| Compound | Space group | Theory | Energy of formation [eV per atom] |
|---|---|---|---|
| tetragonal ordered Mg0.5Hg0.5S | P-4m2, No. 115 | r2SCAN meta-GGA | -0.92 |
| Sr2ZnAsSb | P21/m | MACE-MPA-0 (machine-learned potential) | -0.88 |
| cubic Sr3PCl3 | Pm-3m, No. 221 | RPA@r2SCAN | -2.32 |
| monoclinic tin platinum telluride (SnPt3Te8) | C2/m, No. 12 | rev-vdW-DF2 | -0.25 |
| monoclinic Cu-Sn compound Cu5Sn | C2/m, No. 12 | GGA-PBEsol | 0.02 |
| monoclinic BiSb3Se4Te2 | Cm, No. 8 | r2SCAN+rVV10 | -0.26 |
| orthorhombic Ta-Rh-Pt compound TaRhPt | Imm2, No. 44 | r2SCAN+SOC | -0.65 |
| NbRh2Al3 | P4/mmm | PET-MAD-S 1.6 (machine-learned potential) | -0.88 |